Calculated properties

Compound; Space group; Method; Result
rhombohedral GeP₂Se₆; R3; r²SCAN + SOC; "spin splitting of the valence band 73 meV; conduction-electron spin splitting 0.00 meV; CB spin-splitting coefficient α 0.21 eV Å"
trigonal AgPt₂Se₃; P3̄m1; r²SCAN + SOC; "spin splitting of the valence band 0.00 meV; valence-band linear Rashba/Dresselhaus spin-splitting coefficient 0.00 eV Å; conduction-electron spin splitting 0.00 meV; CB spin-splitting coefficient α 0.00 eV Å"
monoclinic Mg₃PtO₂(BO₃)₂; C2/m; r²SCAN + SOC; "spin splitting of the valence band 0.00 meV; valence-band linear Rashba/Dresselhaus spin-splitting coefficient 0.00 eV Å; conduction-electron spin splitting 0.00 meV; CB spin-splitting coefficient α 0.00 eV Å"
tetragonal Ba₃BeON₂; P4/mmm; r²SCAN + SOC; "spin splitting of the valence band 0.00 meV; valence-band linear Rashba/Dresselhaus spin-splitting coefficient 0.00 eV Å; conduction-electron spin splitting 0.00 meV; CB spin-splitting coefficient α 0.00 eV Å"
monoclinic C₁₀H₁₂AgAsF₆N₄; C2/c; r²SCAN + SOC; "spin splitting of the valence band 0.00 meV; valence-band linear Rashba/Dresselhaus spin-splitting coefficient 0.00 eV Å; conduction-electron spin splitting 0.00 meV; CB spin-splitting coefficient α 0.00 eV Å"
monoclinic C₁₆H₂₀N₂; P2₁/c; r²SCAN + SOC; "spin splitting of the valence band 0.00 meV; valence-band linear Rashba/Dresselhaus spin-splitting coefficient 0.00 eV Å; conduction-electron spin splitting 0.00 meV; CB spin-splitting coefficient α 0.00 eV Å"
monoclinic AuIn₅Te₈; C2; r²SCAN + SOC; "spin splitting of the valence band 5 meV; valence-band linear Rashba/Dresselhaus spin-splitting coefficient 0.21 eV Å; conduction-electron spin splitting 0.00 meV; CB spin-splitting coefficient α 0.27 eV Å"
monoclinic Nb₁₂WO₃₃; C2; r²SCAN + SOC; "spin splitting of the valence band 2 meV; conduction-electron spin splitting 0.00 meV"
orthorhombic AgTe₂F₁₁; Ima2; r²SCAN + SOC; "spin splitting of the valence band 0.00 meV; valence-band linear Rashba/Dresselhaus spin-splitting coefficient 0.05 eV Å; conduction-electron spin splitting 2 meV"
CdPdPt2O6; Cmmm; r²SCAN + SOC; "spin splitting of the valence band 0.00 meV; valence-band linear Rashba/Dresselhaus spin-splitting coefficient 0.00 eV Å; conduction-electron spin splitting 0.00 meV; CB spin-splitting coefficient α 0.00 eV Å"
monoclinic Ba₂Mg(OH)₆; P2₁/c; r²SCAN + SOC; "spin splitting of the valence band 0.00 meV; valence-band linear Rashba/Dresselhaus spin-splitting coefficient 0.00 eV Å; conduction-electron spin splitting 0.00 meV; CB spin-splitting coefficient α 0.00 eV Å"
monoclinic Ba₆PtO₅; C2/m; r²SCAN + SOC; "spin splitting of the valence band 0.00 meV; valence-band linear Rashba/Dresselhaus spin-splitting coefficient 0.00 eV Å; conduction-electron spin splitting 0.00 meV; CB spin-splitting coefficient α 0.00 eV Å"
LiTlThS3; Cmcm; r²SCAN + SOC; "spin splitting of the valence band 0.00 meV; valence-band linear Rashba/Dresselhaus spin-splitting coefficient 0.00 eV Å; conduction-electron spin splitting 0.00 meV; CB spin-splitting coefficient α 0.00 eV Å"
monoclinic C₁₅H₂₀BrNO₃; P2₁; r²SCAN + SOC; "spin splitting of the valence band 0.00 meV; conduction-electron spin splitting 0.00 meV"
triclinic SnSb₂Se₅; P1; r²SCAN + SOC; "spin splitting of the valence band 55 meV; valence-band linear Rashba/Dresselhaus spin-splitting coefficient 0.28 eV Å; conduction-electron spin splitting 96 meV"
Na2TiSi4O11·2H2O; P4212; r²SCAN + SOC; "spin splitting of the valence band 1 meV; conduction-electron spin splitting 0.00 meV"
trigonal CsLiTiBr₆; P312; r²SCAN + SOC; "spin splitting of the valence band 4 meV; conduction-electron spin splitting 0.00 meV"
tetragonal La₂ZnTi₃O₁₀; I4̄m2; r²SCAN + SOC; "spin splitting of the valence band 0.00 meV; conduction-electron spin splitting 0.00 meV"
triclinic LiC₅H₃O₄N₂·H₂O; P1; r²SCAN + SOC; "spin splitting of the valence band 1 meV; conduction-electron spin splitting 0.00 meV"
YAgSnTe3; P21/m; r²SCAN + SOC; "spin splitting of the valence band 0.00 meV; valence-band linear Rashba/Dresselhaus spin-splitting coefficient 0.00 eV Å; conduction-electron spin splitting 0.00 meV; CB spin-splitting coefficient α 0.00 eV Å"
monoclinic Zn₂HfCl₈; C2/m; r²SCAN + SOC; "spin splitting of the valence band 0.00 meV; valence-band linear Rashba/Dresselhaus spin-splitting coefficient 0.00 eV Å; conduction-electron spin splitting 0.00 meV; CB spin-splitting coefficient α 0.00 eV Å"
monoclinic Ba₂CaIn₂As₄; C2/m; r²SCAN + SOC; "spin splitting of the valence band 0.00 meV; valence-band linear Rashba/Dresselhaus spin-splitting coefficient 0.00 eV Å; conduction-electron spin splitting 0.00 meV; CB spin-splitting coefficient α 0.00 eV Å"
tetragonal AgPbSeF; P4/nmm; r²SCAN + SOC; "spin splitting of the valence band 0.00 meV; valence-band linear Rashba/Dresselhaus spin-splitting coefficient 0.00 eV Å; conduction-electron spin splitting 0.00 meV; CB spin-splitting coefficient α 0.00 eV Å"
triclinic C₅H₁₀Cl₄N₃O₂P₃; P1̄; r²SCAN + SOC; "spin splitting of the valence band 0.00 meV; valence-band linear Rashba/Dresselhaus spin-splitting coefficient 0.00 eV Å; conduction-electron spin splitting 0.00 meV; CB spin-splitting coefficient α 0.00 eV Å"